Simulation summary

Hf3ZrS2Se6 (Pm, No. 6) by r²SCAN+D3(BJ) -> harmonic average of the effective mass of holes over crystal directions 0.739 m₀
AgCd2AlS4 (I-42m, No. 121) by LDA -> harmonic average of the effective mass of holes over crystal directions 0.600 m₀, Voigt–Reuss–Hill shear modulus 19.05 GPa, E_VRH 52.65 GPa, elastic modulus C11 91.58 GPa, elastic modulus C12 67.92 GPa, elastic modulus C13 66.61 GPa
Pb2SiGeO6 (Fm-3m, No. 225) by MS2 -> harmonic average of the effective mass of holes over crystal directions 0.479 m₀
MgPb2S2Se (P-3m1, No. 164) by PBEsol (remark: doubtful: the gap is so narrow that the bands may be inverted) -> harmonic average of the effective mass of holes over crystal directions 0.233 m₀
Ba4Se3Te (Pmmm, No. 47) by r²SCAN -> harmonic average of the effective mass of holes over crystal directions 0.520 m₀, Voigt–Reuss–Hill shear modulus 21.41 GPa, E_VRH 53.68 GPa, VRH Poisson's ratio 0.254, vL (polycrystal) 3.631 km s⁻¹, speed of sound (shear waves, polycrystal) 2.086 km s⁻¹
Ba2Sr2P2O (I4/mmm, No. 139) by r²SCAN+D4 -> harmonic average of the effective mass of holes over crystal directions 0.353 m₀
HfSSe (C2/m, No. 12), 2D slab, 3 layers thick by r²SCAN+D3(BJ) -> harmonic average of the effective mass of holes over crystal directions 0.213 m₀
CaOBr (C2/m, No. 12) by mBEEF (remark: doubtful) -> harmonic average of the effective mass of holes over crystal directions 2.413 m₀